Relaxed structures from a DFT study of W on In's site next to interstitial O in In2O3 (Ia-3)

They can include metastable forms and reference structures, such as a clean host or a free molecule. Learned potentials proposed many of the starting structures, and made any amorphous part.

A periodic cell (In63O97W, charge +3), relaxed in HSE06:
161
Lattice="-10.1395 0 10.1395 -10.1395 0 -10.1395 0 -10.1395 -10.1395" pbc="T T T"
O -8.941 -9.029 -16.772
O -11.705 -8.935 -16.321
In -10.141 -7.604 -15.566
In -7.6 -9.81 -15.239
O -13.636 -8.95 -14.088
O -9.015 -8.574 -13.99
O -11.258 -6.636 -13.986
O -6.256 -9.042 -13.657
In -7.532 -7.598 -12.761
In -12.685 -7.618 -12.718
In -10.505 -5.025 -12.742
O -9.029 -6.29 -11.721
O -11.182 -8.886 -11.627
O -3.974 -8.571 -11.353
O -14.025 -8.563 -11.335
O -6.238 -6.619 -11.336
O -11.265 -3.576 -11.332
O -8.641 -8.715 -11.195
O -11.479 -6.366 -11.175
W -10.027 -7.526 -10.599
In -12.744 -9.834 -10.137
In -2.541 -9.796 -10.142
In -7.511 -5.348 -10.126
In -12.68 -4.709 -10.106
In -15.209 -7.589 -9.808
In -5.081 -7.622 -9.812
In -10.148 -2.534 -9.805
O -10.256 -8.932 -9.189
O -11.418 -8.103 -9.224
O -9.241 -6.662 -9.173
O -16.747 -8.946 -9.031
O -6.692 -8.943 -9.039
O -13.615 -6.265 -9.038
O -3.552 -6.261 -9.029
O -8.597 -3.956 -9.012
O -11.705 -1.196 -9.033
O -1.132 -8.573 -8.94
O -14.095 -3.494 -8.939
O -13.979 -9.008 -8.565
O -3.905 -9.024 -8.589
O -16.39 -6.182 -8.585
O -6.338 -6.219 -8.57
O -11.341 -3.937 -8.57
O -8.947 -1.148 -8.574
In -17.737 -7.6 -7.609
In -2.549 -7.607 -7.609
In -4.742 -5.076 -7.604
In -14.875 -5.041 -7.616
In -9.854 -5.014 -7.552
In -12.679 -2.513 -7.598
In -7.604 -2.54 -7.605
In -10.481 0.001 -7.609
In -7.566 -7.659 -7.549
In -12.782 -7.575 -7.494
O -6.28 -3.971 -6.65
O -8.912 -9.048 -6.59
O -11.355 -6.197 -6.626
O -1.205 -6.178 -6.63
O -16.398 -3.963 -6.627
O -14.007 -1.11 -6.63
O -11.68 -8.979 -6.299
O -16.313 -8.577 -6.27
O -6.156 -8.599 -6.258
O -3.969 -6.636 -6.266
O -8.595 -6.27 -6.296
O -9.026 -3.505 -6.252
O -11.246 -1.56 -6.257
O -14.138 -6.587 -6.241
O -18.717 -6.272 -6.176
O -13.636 -3.866 -6.184
O -3.526 -3.874 -6.19
O -6.635 -1.208 -6.192
In -10.142 -7.614 -5.411
In -15.202 -2.534 -5.407
In -5.077 -2.539 -5.414
In -2.552 -5.408 -5.092
In -17.741 -4.726 -5.084
In -7.607 -4.73 -5.077
In -12.675 -0.341 -5.083
In -7.576 -9.819 -5.033
In -12.68 -5.383 -5.041
In -15.198 -7.615 -4.728
In -5.072 -7.599 -4.722
In -10.141 -2.53 -4.721
O -13.621 -8.937 -3.982
O -16.755 -6.252 -3.968
O -6.651 -6.269 -3.979
O -1.583 -3.874 -3.966
O -8.574 -1.193 -3.959
O -9.027 -8.577 -3.874
O -11.251 -6.629 -3.885
O -11.693 -3.86 -3.944
O -16.329 -3.5 -3.878
O -6.185 -3.507 -3.878
O -14.088 -1.567 -3.874
O -3.965 -1.567 -3.873
O -6.255 -9.014 -3.494
O -14.012 -6.189 -3.496
O -3.864 -6.184 -3.49
O -19.065 -3.984 -3.479
O -8.939 -3.942 -3.498
O -11.354 -1.077 -3.484
In -15.529 -5.043 -2.56
In -14.872 -0.012 -2.555
In -9.799 -0.012 -2.59
In -9.809 -10.137 -2.524
In -12.664 -7.599 -2.531
In -7.616 -7.605 -2.53
In -10.471 -5.066 -2.523
In -5.423 -5.066 -2.539
In -17.734 -2.515 -2.542
In -12.673 -2.541 -2.54
In -7.595 -2.523 -2.539
In -2.552 -2.538 -2.535
In -4.716 -0.007 -2.537
O -11.345 -9.019 -1.56
O -8.942 -6.188 -1.561
O -3.857 -3.989 -1.553
O -14.011 -3.944 -1.563
O -16.397 -1.109 -1.564
O -6.287 -1.081 -1.554
O -6.175 -6.636 -1.21
O -11.241 -3.475 -1.191
O -19.17 -1.586 -1.195
O -9.028 -1.442 -1.18
O -8.581 -8.953 -1.11
O -11.704 -6.25 -1.111
O -16.767 -3.86 -1.132
O -6.636 -3.858 -1.118
O -13.64 -1.193 -1.127
O -3.511 -1.206 -1.115
In -10.142 -7.604 -0.332
In -15.207 -2.525 -0.344
In -5.07 -2.536 -0.344
In -7.608 -5.413 -0.004
In -12.677 -4.725 0.003
In -7.599 -0.37 0.04
In -17.748 -0.342 0.002
In -10.142 -2.524 0.344
O -8.582 -3.884 1.104
O -9.022 -6.639 1.204
O -14.108 -3.506 1.189
O -16.331 -1.573 1.191
O -6.171 -1.568 1.201
O -11.702 -1.098 1.166
O -11.345 -3.918 1.566
O -8.915 -1.189 1.593
In -9.805 -5.067 2.531
In -7.576 -2.578 2.539
In -12.707 -2.536 2.529
In -15.556 -0.005 2.53
In -5.403 -0.022 2.541
In -10.379 -0.176 2.696
O -14.018 -1.109 3.501
O -9.025 -3.51 3.887
O -11.285 -1.63 3.922
O -6.629 -1.207 3.961
In -12.687 -0.355 5.071
In -10.129 -2.552 5.439
O -8.582 -1.203 6.193
O -11.339 -1.125 6.645

A periodic cell (In63O97W, charge +1), relaxed in HSE06:
161
Lattice="-10.1395 0 10.1395 -10.1395 0 -10.1395 0 -10.1395 -10.1395" pbc="T T T"
O -8.937 -8.996 -16.781
O -11.708 -9.013 -16.329
In -10.154 -7.622 -15.569
In -7.603 -9.793 -15.216
O -13.641 -8.939 -14.097
O -9.037 -8.562 -14.027
O -11.243 -6.566 -14.043
O -6.271 -9.005 -13.648
In -14.864 -10.129 -12.676
In -9.803 -10.138 -12.681
In -4.749 -10.123 -12.669
In -12.686 -7.585 -12.696
In -7.622 -7.591 -12.689
In -10.519 -5.069 -12.616
O -11.34 -9.013 -11.717
O -8.949 -6.154 -11.723
O -6.202 -6.629 -11.351
O -8.582 -8.933 -11.27
O -14.094 -8.569 -11.335
O -3.955 -8.577 -11.345
O -11.27 -3.508 -11.281
O -11.722 -6.27 -11.249
In -10.143 -7.601 -10.49
In -2.524 -9.814 -10.152
In -12.676 -9.796 -10.141
In -7.611 -5.402 -10.142
In -12.682 -4.733 -10.104
In -15.216 -7.606 -9.799
In -5.086 -7.604 -9.822
In -10.13 -2.541 -9.769
O -3.529 -6.287 -9.052
O -16.774 -8.941 -9.021
O -6.639 -8.933 -9.033
O -11.26 -8.573 -8.957
O -1.114 -8.62 -8.992
O -9.031 -6.635 -8.955
O -13.65 -6.277 -9.015
O -8.567 -3.873 -9.014
O -11.703 -1.217 -9.025
O -14.1 -3.506 -8.93
O -3.887 -9.053 -8.609
O -14.012 -9.034 -8.569
O -16.409 -6.179 -8.569
O -6.277 -6.174 -8.589
O -8.931 -1.114 -8.561
O -11.334 -3.973 -8.546
In -10.444 -10.098 -7.635
In -5.398 -10.112 -7.591
In -2.583 -7.687 -7.633
In -17.744 -7.585 -7.605
In -12.678 -7.615 -7.6
In -7.596 -7.59 -7.606
In -14.863 -5.074 -7.599
In -9.79 -5.075 -7.593
In -4.736 -5.089 -7.61
In -12.668 -2.544 -7.592
In -7.586 -2.538 -7.596
In -10.481 -0.016 -7.603
O -1.212 -6.411 -6.75
O -16.396 -3.934 -6.655
O -8.932 -9.013 -6.643
O -11.331 -6.215 -6.633
O -6.249 -3.953 -6.622
O -13.995 -1.118 -6.636
O -16.328 -8.562 -6.267
O -6.182 -8.543 -6.268
O -14.091 -6.644 -6.262
O -3.942 -6.623 -6.281
O -9.003 -3.505 -6.259
O -11.239 -1.597 -6.263
O -11.691 -8.996 -6.193
O -8.571 -6.261 -6.181
O -18.74 -6.145 -6.215
O -13.652 -3.884 -6.17
O -3.5 -3.862 -6.186
O -6.591 -1.186 -6.178
In -10.129 -7.607 -5.41
In -15.198 -2.521 -5.412
In -5.054 -2.544 -5.393
In -2.436 -5.384 -5.162
In -7.614 -9.814 -5.073
In -12.672 -5.419 -5.068
In -17.704 -4.695 -5.096
In -7.594 -4.726 -5.063
In -12.669 -0.365 -5.061
In -15.218 -7.594 -4.728
In -5.055 -7.583 -4.735
In -10.132 -2.545 -4.725
O -13.645 -8.942 -3.958
O -16.8 -6.243 -3.969
O -11.702 -3.887 -3.952
O -8.568 -1.186 -3.955
O -9.019 -8.589 -3.883
O -11.258 -6.648 -3.879
O -6.628 -6.262 -3.948
O -16.371 -3.486 -3.879
O -6.172 -3.498 -3.853
O -14.097 -1.572 -3.861
O -3.932 -1.544 -3.86
O -1.571 -3.744 -3.838
O -19.262 -3.845 -3.563
O -6.27 -9.033 -3.515
O -14.032 -6.184 -3.506
O -3.844 -6.146 -3.535
O -8.939 -3.955 -3.501
O -11.331 -1.127 -3.498
In -17.772 -2.498 -2.558
In -12.681 -7.606 -2.543
In -7.597 -7.608 -2.538
In -15.571 -5.064 -2.54
In -10.478 -5.078 -2.539
In -5.406 -5.079 -2.531
In -12.668 -2.54 -2.532
In -7.611 -2.536 -2.531
In -2.566 -2.512 -2.451
O -11.351 -9.094 -1.639
O -8.946 -6.19 -1.566
O -14.033 -3.952 -1.579
O -16.414 -1.107 -1.579
O -6.269 -1.116 -1.569
O -3.895 -3.958 -1.536
O -6.189 -6.629 -1.19
O -11.254 -3.515 -1.2
O -19.169 -1.572 -1.193
O -9.031 -1.566 -1.185
O -8.579 -8.96 -1.134
O -11.704 -6.294 -1.126
O -16.813 -3.863 -1.15
O -6.671 -3.87 -1.081
O -13.637 -1.199 -1.1
O -3.523 -1.188 -1.103
In -10.139 -7.638 -0.371
In -15.228 -2.534 -0.358
In -5.088 -2.547 -0.328
In -7.622 -5.409 0.024
In -12.708 -4.756 -0.037
In -17.746 -0.338 0.006
In -7.602 -0.323 -0.016
In -10.142 -2.544 0.349
O -9.03 -6.659 1.17
O -14.128 -3.524 1.18
O -16.316 -1.56 1.196
O -6.17 -1.533 1.185
O -11.697 -1.195 1.188
O -8.614 -3.886 1.261
O -11.383 -3.969 1.5
O -8.937 -1.107 1.551
In -9.919 -5.156 2.488
In -12.701 -2.579 2.498
In -7.544 -2.473 2.518
In -15.54 0 2.537
O -13.942 -1.127 3.511
O -11.067 -1.57 3.989
O -6.569 -1.142 3.959
O -10.778 -4.111 4.224
O -8.704 -2.953 4.243
In -12.69 -0.327 5.087
W -10.256 -2.726 5.27
O -8.704 -1.238 6.138
O -11.232 -1.312 6.506
In -9.791 -0.03 7.576

A periodic cell (In63O97W, charge +3), relaxed in DD-r2SCAN (23.2% exact exchange):
161
Lattice="-10.079 0 10.079 -10.079 0 -10.079 0 -10.079 -10.079" pbc="T T T"
In -10.416 -10.077 -17.643
O -8.884 -8.977 -16.671
O -11.634 -8.879 -16.219
In -10.078 -7.558 -15.47
In -7.552 -9.752 -15.147
O -13.552 -8.893 -14.005
O -8.963 -8.518 -13.902
O -11.183 -6.598 -13.895
O -6.219 -8.992 -13.575
In -7.483 -7.553 -12.683
In -10.438 -4.994 -12.663
In -12.609 -7.57 -12.639
O -8.968 -6.246 -11.635
O -11.115 -8.835 -11.549
O -13.939 -8.512 -11.267
O -3.952 -8.519 -11.287
O -6.196 -6.58 -11.27
O -11.193 -3.554 -11.265
O -8.586 -8.669 -11.129
O -11.41 -6.327 -11.102
W -9.966 -7.483 -10.528
In -12.66 -9.776 -10.073
In -2.525 -9.738 -10.08
In -7.468 -5.315 -10.066
In -12.603 -4.683 -10.046
In -5.049 -7.575 -9.753
In -15.116 -7.546 -9.75
In -10.086 -2.519 -9.746
O -11.346 -8.052 -9.154
O -10.19 -8.89 -9.127
O -9.171 -6.631 -9.101
O -16.646 -8.892 -8.98
O -6.651 -8.885 -8.99
O -13.53 -6.234 -8.986
O -3.527 -6.226 -8.977
O -8.547 -3.929 -8.96
O -11.635 -1.191 -8.981
O -1.121 -8.521 -8.884
O -14.012 -3.474 -8.885
O -13.893 -8.961 -8.513
O -3.877 -8.972 -8.537
O -6.299 -6.177 -8.518
O -16.291 -6.143 -8.533
O -11.275 -3.919 -8.519
O -8.892 -1.137 -8.522
In -17.629 -7.555 -7.562
In -2.532 -7.561 -7.563
In -14.783 -5.012 -7.571
In -4.714 -5.047 -7.558
In -12.602 -2.498 -7.553
In -7.559 -2.526 -7.559
In -7.527 -7.61 -7.51
In -9.795 -4.987 -7.507
In -12.707 -7.535 -7.446
O -8.857 -8.995 -6.551
O -11.289 -6.161 -6.588
O -1.198 -6.138 -6.588
O -6.245 -3.95 -6.61
O -16.298 -3.942 -6.588
O -13.921 -1.099 -6.592
O -11.609 -8.928 -6.257
O -8.544 -6.232 -6.251
O -16.211 -8.526 -6.234
O -6.119 -8.544 -6.224
O -3.946 -6.597 -6.23
O -14.056 -6.546 -6.204
O -8.975 -3.482 -6.217
O -11.176 -1.55 -6.221
O -6.596 -1.203 -6.151
O -18.602 -6.236 -6.135
O -3.505 -3.851 -6.149
O -13.551 -3.84 -6.145
In -10.08 -7.57 -5.377
In -15.109 -2.518 -5.375
In -5.047 -2.525 -5.381
In -2.536 -5.375 -5.06
In -17.631 -4.697 -5.054
In -12.599 -0.337 -5.052
In -7.529 -9.759 -5.003
In -12.602 -5.351 -5.012
In -7.563 -4.703 -5.046
In -15.106 -7.57 -4.699
In -5.041 -7.554 -4.696
In -10.08 -2.514 -4.693
O -13.538 -8.882 -3.961
O -6.611 -6.234 -3.957
O -11.18 -6.589 -3.86
O -16.653 -6.216 -3.946
O -1.57 -3.85 -3.944
O -11.622 -3.834 -3.923
O -16.226 -3.478 -3.853
O -6.146 -3.485 -3.852
O -8.522 -1.186 -3.938
O -8.975 -8.526 -3.848
O -14.005 -1.556 -3.848
O -3.942 -1.56 -3.847
O -6.217 -8.963 -3.472
O -13.924 -6.149 -3.474
O -3.837 -6.144 -3.469
O -18.944 -3.965 -3.456
O -8.884 -3.92 -3.476
O -11.288 -1.064 -3.46
In -9.738 -0.011 -2.573
In -9.749 -10.077 -2.508
In -12.587 -7.555 -2.515
In -7.569 -7.56 -2.514
In -15.434 -5.013 -2.543
In -10.407 -5.035 -2.507
In -5.389 -5.036 -2.525
In -17.624 -2.498 -2.528
In -12.597 -2.525 -2.525
In -7.55 -2.508 -2.522
In -2.535 -2.524 -2.519
In -14.78 -0.01 -2.537
In -4.687 -0.008 -2.522
O -11.277 -8.968 -1.55
O -8.885 -6.148 -1.552
O -13.924 -3.924 -1.553
O -16.299 -1.098 -1.553
O -3.83 -3.97 -1.544
O -6.252 -1.071 -1.546
O -6.132 -6.598 -1.204
O -11.17 -3.454 -1.186
O -19.056 -1.577 -1.19
O -8.977 -1.436 -1.174
O -8.528 -8.898 -1.1
O -11.633 -6.216 -1.101
O -16.666 -3.834 -1.122
O -6.596 -3.833 -1.108
O -13.555 -1.187 -1.116
O -3.488 -1.201 -1.105
In -10.08 -7.559 -0.329
In -15.114 -2.51 -0.341
In -5.039 -2.521 -0.341
In -7.56 -5.382 -0.004
In -12.599 -4.698 0.004
In -7.554 -0.365 0.038
In -17.641 -0.34 0.003
In -10.079 -2.509 0.343
O -8.528 -3.858 1.095
O -8.969 -6.6 1.199
O -14.026 -3.486 1.185
O -16.231 -1.565 1.186
O -6.13 -1.557 1.195
O -11.629 -1.098 1.161
O -11.277 -3.9 1.558
O -8.857 -1.178 1.584
In -9.745 -5.037 2.517
In -7.528 -2.563 2.523
In -12.631 -2.523 2.516
In -15.462 -0.007 2.515
In -5.371 -0.019 2.526
In -10.314 -0.179 2.685
O -13.932 -1.101 3.481
O -8.971 -3.487 3.862
O -11.217 -1.627 3.901
O -6.589 -1.201 3.94
In -12.609 -0.355 5.042
In -10.066 -2.538 5.408
O -8.529 -1.198 6.152
O -11.272 -1.116 6.607

A periodic cell (In63O97W, charge +1), relaxed in DD-r2SCAN (23.2% exact exchange):
161
Lattice="-10.079 0 10.079 -10.079 0 -10.079 0 -10.079 -10.079" pbc="T T T"
O -8.883 -8.944 -16.682
O -11.639 -8.955 -16.228
In -10.094 -7.574 -15.477
In -7.559 -9.733 -15.125
O -13.56 -8.881 -14.015
O -11.171 -6.524 -13.956
O -8.986 -8.508 -13.941
O -6.237 -8.952 -13.567
In -14.776 -10.067 -12.6
In -9.745 -10.075 -12.605
In -4.723 -10.06 -12.593
In -12.609 -7.538 -12.621
In -7.577 -7.544 -12.613
In -10.457 -5.037 -12.538
O -8.893 -6.111 -11.653
O -11.275 -8.959 -11.648
O -14.012 -8.515 -11.27
O -3.936 -8.522 -11.279
O -6.163 -6.587 -11.285
O -8.53 -8.875 -11.2
O -11.653 -6.232 -11.177
O -11.201 -3.483 -11.216
In -10.083 -7.553 -10.426
In -2.511 -9.752 -10.09
In -12.6 -9.737 -10.08
In -7.565 -5.367 -10.08
In -12.607 -4.703 -10.043
In -5.057 -7.555 -9.763
In -15.124 -7.559 -9.74
In -10.07 -2.523 -9.711
O -16.674 -8.884 -8.97
O -6.602 -8.875 -8.98
O -13.568 -6.239 -8.963
O -3.507 -6.249 -8.999
O -8.515 -3.845 -8.962
O -11.635 -1.209 -8.975
O -1.106 -8.566 -8.935
O -11.19 -8.519 -8.901
O -8.98 -6.592 -8.898
O -14.019 -3.482 -8.875
O -3.864 -8.999 -8.559
O -13.926 -8.98 -8.518
O -16.313 -6.138 -8.517
O -6.241 -6.131 -8.536
O -11.269 -3.949 -8.495
O -8.876 -1.103 -8.511
In -15.446 -10.078 -7.556
In -10.382 -10.037 -7.589
In -12.602 -7.567 -7.554
In -2.569 -7.64 -7.586
In -17.639 -7.538 -7.56
In -7.551 -7.541 -7.56
In -4.706 -5.055 -7.563
In -14.774 -5.042 -7.554
In -7.541 -2.52 -7.55
In -10.418 -0.012 -7.557
In -5.366 -10.05 -7.545
In -9.733 -5.042 -7.547
In -12.594 -2.525 -7.547
O -1.207 -6.368 -6.711
O -8.877 -8.961 -6.603
O -11.265 -6.171 -6.593
O -16.297 -3.912 -6.616
O -6.215 -3.93 -6.582
O -13.91 -1.105 -6.597
O -11.621 -8.935 -6.153
O -16.228 -8.509 -6.232
O -6.143 -8.49 -6.231
O -14.009 -6.603 -6.226
O -3.921 -6.582 -6.244
O -18.629 -6.112 -6.175
O -8.952 -3.481 -6.223
O -11.169 -1.585 -6.228
O -8.52 -6.224 -6.139
O -13.568 -3.856 -6.131
O -3.48 -3.833 -6.142
O -6.554 -1.179 -6.138
In -10.069 -7.56 -5.377
In -15.107 -2.505 -5.379
In -5.025 -2.525 -5.359
In -2.419 -5.348 -5.131
In -17.601 -4.666 -5.066
In -7.57 -9.756 -5.044
In -12.596 -5.384 -5.038
In -7.549 -4.696 -5.032
In -12.595 -0.36 -5.03
In -15.128 -7.545 -4.701
In -5.025 -7.535 -4.707
In -10.072 -2.527 -4.697
O -13.565 -8.883 -3.937
O -8.969 -8.54 -3.857
O -11.188 -6.607 -3.853
O -16.7 -6.205 -3.947
O -6.588 -6.226 -3.927
O -11.633 -3.859 -3.931
O -16.272 -3.462 -3.854
O -8.518 -1.179 -3.934
O -1.562 -3.717 -3.812
O -6.133 -3.474 -3.827
O -14.016 -1.561 -3.835
O -3.911 -1.532 -3.834
O -6.236 -8.982 -3.494
O -13.947 -6.141 -3.484
O -3.816 -6.101 -3.515
O -8.884 -3.933 -3.48
O -19.142 -3.826 -3.542
O -11.266 -1.115 -3.476
In -12.608 -7.556 -2.526
In -7.552 -7.562 -2.522
In -15.477 -5.03 -2.525
In -10.415 -5.046 -2.524
In -5.372 -5.046 -2.516
In -17.666 -2.483 -2.542
In -12.593 -2.523 -2.516
In -7.566 -2.519 -2.515
In -2.554 -2.492 -2.433
O -11.289 -9.04 -1.629
O -8.89 -6.149 -1.557
O -13.948 -3.928 -1.569
O -16.32 -1.096 -1.571
O -6.235 -1.104 -1.56
O -3.869 -3.935 -1.526
O -6.149 -6.588 -1.185
O -11.184 -3.491 -1.195
O -19.059 -1.561 -1.192
O -8.981 -1.554 -1.18
O -8.53 -8.903 -1.124
O -11.634 -6.255 -1.115
O -16.713 -3.835 -1.139
O -6.631 -3.843 -1.072
O -13.557 -1.191 -1.091
O -3.506 -1.179 -1.091
In -10.079 -7.589 -0.366
In -15.136 -2.517 -0.353
In -5.06 -2.529 -0.325
In -7.577 -5.375 0.024
In -12.631 -4.725 -0.034
In -17.64 -0.333 0.005
In -7.558 -0.317 -0.015
In -10.081 -2.527 0.346
O -8.978 -6.618 1.166
O -8.56 -3.86 1.248
O -14.043 -3.498 1.179
O -16.216 -1.549 1.19
O -6.13 -1.52 1.18
O -11.627 -1.187 1.177
O -11.314 -3.945 1.492
O -8.882 -1.097 1.543
In -9.857 -5.117 2.477
In -12.616 -2.561 2.492
In -7.498 -2.458 2.502
O -13.859 -1.115 3.489
O -6.53 -1.136 3.94
O -11.01 -1.556 3.958
O -10.719 -4.082 4.197
O -8.654 -2.945 4.205
In -12.616 -0.319 5.055
W -10.195 -2.703 5.245
O -8.663 -1.239 6.088
O -11.171 -1.295 6.468
In -9.736 -0.027 7.531
